Pt2SnSi [Pmmn, orthorhombic], compare: mixture | RPBE | bandgap computed using the RPBE functional: 0.00 eV